Computed values

DFT-r2SCAN predicts that Mg4Pd3Sn8 [P-4m2, No. 115] has a cell volume per atom of 22.8 Å³/atom.

r2SCAN+rVV10 gives C30H25BBr3N6Tl [R3, No. 146] a cell volume per atom of 11.1 Å³/atom.

DFT-r2SCAN gives Mg2ZrZn9 [R-3m] a cell volume per atom of 15.7 Å³/atom.

DFT-r2SCAN predicts that Nb5Cr [Cmmm, No. 65] has a cell volume per atom of 17.2 Å³/atom.

DFT-r2SCAN predicts that SrCa2Ni [C2/m, No. 12] has a cell volume per atom of 33.9 Å³/atom.

r2SCAN+rVV10 gives La4Sb2Te [I-42d, No. 122] a cell volume per atom of 32.0 Å³/atom.

DFT-r2SCAN gives SrPd2GeSi [I4mm, No. 107] a cell volume per atom of 19.2 Å³/atom.

DFT-r2SCAN gives SrY2Ga6 [P6/mmm, No. 191] a cell volume per atom of 22.2 Å³/atom.

DFT-r2SCAN predicts that TiIrIn [C2/m, No. 12] has a cell volume per atom of 18.8 Å³/atom.

r2SCAN+rVV10 predicts that SrCuBi2 [P4/nmm, No. 129] has a cell volume per atom of 27.6 Å³/atom.

r2SCAN+U+rVV10 gives MnSeO4·5H2O [P-1, No. 2] a cell volume per atom of 9.1 Å³/atom.

DFT-r2SCAN predicts that RhPt2Ge4 [C2/m, No. 12] has a cell volume per atom of 16.8 Å³/atom.

DFT-r2SCAN predicts that Zr3CoNi2Al3 [P-62m, No. 189] has a cell volume per atom of 15.8 Å³/atom.

DFT-r2SCAN gives ScZr2NbC4 [P2/m] a cell volume per atom of 12.4 Å³/atom.

DFT-r2SCAN predicts that Y2TiPt3Si4 [P-4m2, No. 115] has a cell volume per atom of 17.4 Å³/atom.

DFT-r2SCAN predicts that Y2InSn3 [Cmmm, No. 65] has a cell volume per atom of 25.9 Å³/atom.